Computed values

(1 0 0)-oriented CaFeC surface [P4/nmm], 12.0 Å film / r²SCAN / theoretical band gap: 0.0 eV
Sc4IrPd3 [P4/mmm], silver substitutional on palladium (14-fold site), 1 in 12 / GGA-PBEsol / near-Fermi-level density of states (DOS, window half-width ≈ 0.4 eV): 0.688 states/eV per atom
2H-SnS2 [P-3m1], 2D slab, 1 layer / r2SCAN+D3(BJ) / conduction band minimum below the vacuum level: 5.1 eV; vs measured: SnS2 (P-3m1): electron affinity = 4.2 eV
Au8In [C2/m] / r2SCAN-L / near-Fermi-level density of states (DOS, window half-width ≈ 0.4 eV): 0.300 states/eV per atom
W3MoN4 [Pmn21], (110) surface, 8.1 Å film / HISS (remark: doubtful: it includes the strain energy of another functional's geometry) / surface energy per unit area: 1.6 J m-2
MgNi [P6_3/mmc], neutral magnesium-on-nickel antisite, 36-atom cell, Ni-rich / GGA-PBEsol / E_f: 1.0 eV
ScIn3Ga4O12 [C2/m] / GGA-PBEsol / speed of sound (shear waves, polycrystal): 3.512 km s⁻¹ / Debye temperature derived from elastic moduli: 520.1 K
Hf2Nb2C3 [P-1], neutral niobium self-interstitial, 35-atom cell / HSE / near-Fermi-level density of states (DOS, window half-width ≈ 0.4 eV): 0.281 states/eV per atom
MnPd3Al4 [P4/mmm], Fe substituting for Mn, 1 in 4 / GGA-PBEsol / near-Fermi-level density of states (DOS, window half-width ≈ 0.4 eV): 0.482 states/eV per atom / spin polarization P close to the Fermi level: -25.09 % / net spin magnetic moment per cell: 3.829 Bohr magnetons / largest atomic spin magnetic moment: 1.631 Bohr magnetons
Al6As5Sb [Pmm2], neutral antimony self-interstitial, 48-atom cell / r²SCAN / largest displacement of a host atom: 2.760 Å
Al8Ge [I4/mmm], neutral germanium-on-aluminum antisite (next to 11 Al and 1 Ge), 27-atom cell / LDA (remark: doubtful) / near-Fermi-level density of states (DOS, window half-width ≈ 0.4 eV): 0.435 states/eV per atom
Pd3Zn2O8 [C2/m] / GGA-PBEsol / formation energy per atom: -0.8 eV/atom
(1 1 0)-oriented TiMnCoGe surface [F-43m], 8.1 Å film / optPBE-vdW / net spin moment: 0.3 Bohr magnetons per atom
Hf2SnGeO8 [Pm], fluorine substitutional on oxygen (site 5 of 8), 1 in 16 / HSE / theoretical widest gap in the density of states around EF: 3.188 eV / theoretical highest occupied to lowest unoccupied eigenvalue gap: 0.000 eV
CaMgVO4F [C2/c], Ag substituting for Ca, 1 in 4 / HSE / lattice constant a: 6.667 Å / b-axis lattice constant: 8.952 Å / c: 7.252 Å / average of the 7 shortest interatomic distances from the doping site: 2.522 Å / ΔV_atom/V_atom: -0.242 %
(1 1 0)-oriented Ti2WRh surface [P4/mmm], 6.6 Å film / HSE03 / workfunction: 4.5 eV
FeAl5 [I4/mcm], neutral Al vacancy (2-fold site), 24-atom cell / r2SCAN+rVV10 / near-Fermi-level density of states (DOS, window half-width ≈ 0.4 eV): 0.445 states/eV per atom / spin polarization P close to the Fermi level: -19.95 % / net spin magnetic moment per cell: 5.072 Bohr magnetons / largest atomic spin magnetic moment: 1.636 Bohr magnetons
Cu2ZnSnS4 [I-4], W substituting for Sn, 1 in 4 / GGA-PBEsol (remark: doubtful: the k-mesh, or the interpolation on it, may be too coarse) / net spin magnetic moment per cell: 1.926 Bohr magnetons
(1 0 0)-oriented V2Pd surface [P4/nmm], 5.9 Å film / r²SCAN (remark: doubtful) / net spin moment: 0.7 Bohr magnetons per atom
MgCd2Hg2S5 [I-4m2] / OFR2 / orientationally averaged effective hole mass (harmonic average): 0.275 m_0
Fe2AlSi [P4/mmm], (110) surface, 15.7 Å film / MACE-MPA-0 (machine-learned potential) / surface energy per unit area: 1.8 J m-2
Ba2YO3F [P4/nmm], (100) surface, 4.3 Å film / HSE12s / conduction band minimum below the vacuum level: 1.0 eV
Ga5AlAs5Sb [Pm], lead substitutional on aluminum, 1 in 4 / HSE / energy of substitution: 2.2 eV
Mo2C [P-31m], (10-10) surface, 18.0 Å film / optPBE-vdW (remark: doubtful: it includes the strain energy of another functional's geometry) / surface energy per unit area: 3.1 J m-2
W2Mo3Se10 [Cm] / HSE06+D3(BJ) (remark: doubtful: it includes the strain energy of another functional's geometry) / formation energy per atom: -0.7 eV/atom
PdPtCo2Ge2 [P4mm], neutral cobalt-on-platinum antisite, 24-atom cell / GGA-PBEsol / near-Fermi-level density of states (DOS, window half-width ≈ 0.4 eV): 0.992 states/eV per atom / spin polarization P close to the Fermi level: -47.60 % / net spin magnetic moment per cell: 5.493 Bohr magnetons / largest atomic spin magnetic moment: 1.263 Bohr magnetons
MgHfPt2As2 [I-42d] / LAK / near-Fermi-level density of states (DOS, window half-width ≈ 0.4 eV): 0.062 states/eV per atom
(0 0 1)-oriented MnPt3Cu surface [Cmcm], 5.8 Å film / HSE12s (remark: not the ground state; doubtful: it includes the strain energy of another functional's geometry) / surface energy per unit area: 1.8 J m-2
NbRu3 [I4/mmm] / SevenNet-0 (machine-learned potential) / mean atomic volume: 15 Å^3/atom
Zr4TiZn [Cmmm] / r2SCAN+SOC / mean atomic volume: 21 Å^3/atom
Zn5S2Te3 [I-4m2], (100) surface, 4.1 Å film / HSE / surface energy per unit area: 0.2 J m-2
Nb2MoZn [P4/mmm] / r²SCAN / near-Fermi-level density of states (DOS, window half-width ≈ 0.2 eV): 0.454 states/eV per atom / mean Fermi speed: 4.341 10⁵ m/s